With r2SCAN+rVV10, we obtain for a film of tetragonal BaTiO3 (210) on cubic CsBr (110) an interface dipole potential step ΔV of 0.35 eV.

With r2SCAN+rVV10, we obtain for a PbFI/In2Se3-oct heterobilayer a potential step due to the interface dipole of -0.108 eV.

With r2SCAN+rVV10, we obtain for Fm-3m TbAs(100) on P-43m Cu3NbSe4(100) an interface dipole potential step ΔV of -0.66 eV.

Calculations on Fm-3m TaN(100) on I-43d Sc4C3(100) with r2SCAN+rVV10 yield an interface dipole potential step ΔV of -0.17 eV.

Calculations on a film of pyroxene-type BiGaO3 (100) on cubic C (100) with r2SCAN+rVV10 yield an interface dipole potential step ΔV of -1.52 eV.

With r2SCAN+rVV10, we obtain for a PbI2/PtSeTe heterobilayer a potential step due to the interface dipole of -0.042 eV.

Calculations on a film of pyrochlore-type La2Zr2O7 (110) on orthorhombic La3TaO7 (001) with r2SCAN+rVV10 yield an interface dipole potential step ΔV of 0.19 eV.

With r2SCAN+rVV10, we obtain for a film of cubic C (100) on rhombohedral KErS2 (10-11) an interface dipole potential step ΔV of 1.87 eV.

With r2SCAN+rVV10, we obtain for a film of cubic ErSb (100) on SiO2 (001) [I-42d] an interface dipole potential step ΔV of -0.86 eV.

Calculations on I4/mmm Bi2O2Se(112) on P4/mmm K2PdCl4(201) with r2SCAN+rVV10 yield an interface dipole potential step ΔV of 0.24 eV.

With r2SCAN+rVV10, we obtain for a film of cubic InP (100) on cubic Si (100) an interface dipole potential step ΔV of 0.15 eV.

With r2SCAN+rVV10, we obtain for Fm-3m GeTe(110) on Pnma CaZrO3(001) an interface dipole potential step ΔV of 1.37 eV.

Calculations on a film of cubic C (111) on orthorhombic MgB4 (100) with r2SCAN+rVV10 yield an interface dipole potential step ΔV of 1.78 eV.

Calculations on a film of tetragonal TiAlN2 (001) [rock salt (100)] on cubic Y3Al5O12 (110) with r2SCAN+rVV10 yield an interface dipole potential step ΔV of 0.45 eV.

With r2SCAN+rVV10, we obtain for a film of tetragonal BaSrTi2O6 (100) [perovskite (110)] on bixbyite Gd2O3 (110) an interface dipole potential step ΔV of 1.32 eV.

With r2SCAN+rVV10, we obtain for a film of bct In (001) on rhombohedral Ga3PO7 (11-20) an interface dipole potential step ΔV of -0.78 eV.

Calculations on a film of hexagonal InN (0001)A on orthorhombic Cd2GeAs4 (100) with r2SCAN+rVV10 yield an interface dipole potential step ΔV of 0.03 eV.

With r2SCAN+rVV10, we obtain for a film of rock-salt NbN (100) on sillenite-type Bi12GeO20 (100) an interface dipole potential step ΔV of -0.08 eV.

With r2SCAN+rVV10, we obtain for a film of cubic InAs (100) on tetragonal CdSnAs2 (100), coincidence cell 3 an interfacial dipole shift of 0.24 eV.

Calculations on a film of orthorhombic Ta3S2 (010) on orthorhombic Si2N2O (100) with r2SCAN+rVV10 yield an interface dipole potential step ΔV of -0.13 eV.

Calculations on I-42d ZnSnSb2(101) on I-42d CdSnAs2(101), fit 2 with r2SCAN+rVV10 yield an interfacial dipole shift of -0.22 eV.

Calculations on a film of NiAs-type RhTe (10-11) on monoclinic As2Se3 (010) with r2SCAN+rVV10 yield an interface dipole potential step ΔV of 0.12 eV.

Calculations on P4/mmm NbIr(110) on F-43m GaSb(100) with r2SCAN+rVV10 yield an interface dipole potential step ΔV of 0.17 eV.

Calculations on SnS on PbFI with r2SCAN+rVV10 yield a potential step due to the interface dipole of 0.109 eV.